DFT results

the reaction CH2C(O)CHC(CH2)O* + O* → CH2C(O)CHC(CH)O* + OH* on Rh(111) by optB88-vdW//rev-vdW-DF2 (remark: the same calculation in rev-vdW-DF2 missed its lab check) → reaction barrier referenced to the separately adsorbed reactants 1.75 eV
the reaction MoF5* + SiCl3* → MoF4* + SiCl3F* on Si-terminated tetragonal MoSi2(112) by optB88-vdW//rev-vdW-DF2 (remark: the same calculation in rev-vdW-DF2 missed its lab check; a lower path, on which other bonds change too, may exist; further bonds break past the saddle) → reaction barrier referenced to the separately adsorbed reactants 0.98 eV
reaction Ta((CH3)3CN)(N(CH3)2)3(NH)* + H* → Ta((CH3)3CN)(N(CH3)2)2(NH)* + HN(CH3)2* on N-terminated ε-TaN(10-11) by r2SCAN+rVV10//rev-vdW-DF2 (remark: the same calculation in rev-vdW-DF2 missed its lab check; a much lower path may exist) → reaction barrier referenced to the separately adsorbed reactants 2.67 eV
surface reaction IrF6(ads) + Al(ads) → IrF5(ads) + AlF(ads) on Ir(111) by optB88-vdW//rev-vdW-DF2 (remark: the same calculation in rev-vdW-DF2 missed its lab check; the barrier may be too low, as DFT didn't follow the whole path) → reaction barrier referenced to the separately adsorbed reactants 0.05 eV
reaction NiCp(NO)* + H* → Ni(NO)* + CpH* on Ni/Si-terminated NiSi(111) by optB88-vdW//rev-vdW-DF2 (remark: the same calculation in rev-vdW-DF2 missed its lab check; the path may rise further; a lower path, on which other bonds change too, may exist; only an estimate, as no saddle converged; further bonds break past the saddle) → reaction barrier referenced to the separately adsorbed reactants 1.78 eV
surface reaction HCOOH(ads) + Cl(ads) → HCOO(ads) + HCl(ads) on Mo(321) by RPBE//rev-vdW-DF2 → reaction barrier referenced to the separately adsorbed reactants 1.64 eV
reaction Ni(EtCp)* + O* → Ni(cyclo[C(CHCH3)CHCHCHCH])* + OH* on Ni(111) by rev-vdW-DF2 (remark: this method missed its lab check; the barrier may be too low, as DFT didn't follow the whole path) → reaction barrier referenced to the separately adsorbed reactants 0.85 eV
AlH(CH3)2Br(ads) + TiBr3(ads) → Al(CH3)2Br(ads) + TiHBr3(ads) on Al-terminated γ-TiAl(110) by optB88-vdW//rev-vdW-DF2 (remark: the same calculation in rev-vdW-DF2 missed its lab check; a bond is so stretched that an adsorbate may be little more than its pieces; close to its periodic image, so may depend on the cell's size; the barrier may be far too high, as the path may not begin at the reactant's lowest pose; only an estimate, as no saddle converged) → reaction barrier referenced to the separately adsorbed reactants 0.46 eV
surface reaction Ta(CH3)3Cl2* + Al(CH3)2Cl* ⟶ Ta(CH3)3Cl* + Al(CH3)2Cl2* on the Al-terminated Al3Ta(110) slab by r2SCAN+rVV10//rev-vdW-DF2 (remark: the same calculation in rev-vdW-DF2 missed its lab check; an adsorbed state has a lower form, perhaps behind a barrier; only an estimate, as no saddle converged; further bonds break past the saddle) → reaction barrier referenced to the separately adsorbed reactants 1.10 eV
reaction Ru(PhEt)(chd)* + O* → Ru(chd)* + cyclo[C(CH2CH3)(O)CHCHCHCHCH]* on Ru(0001), PhEt: ethylbenzene, chd: 1,3-cyclohexadiene by rev-vdW-DF2 (remark: this method missed its lab check; the path may rise further; only an estimate, as no saddle converged) → reaction barrier referenced to the separately adsorbed reactants 2.22 eV
hydrogen abstraction from CH3CH2OH* by acac*, yielding CH3CH2O* and Hacac*, on Co(0001), Hacac: acetylacetone (enol), acac: acetylacetonate by RPBE//rev-vdW-DF2 → reaction barrier referenced to the separately adsorbed reactants 0.52 eV
the reaction MoOCl4* + SiH3* → MoOCl3* + SiH3Cl* on Si-terminated Mo5Si3(110) by r2SCAN+rVV10//rev-vdW-DF2 (remark: the same calculation in rev-vdW-DF2 missed its lab check; further bonds break past the saddle) → reaction barrier referenced to the separately adsorbed reactants 1.70 eV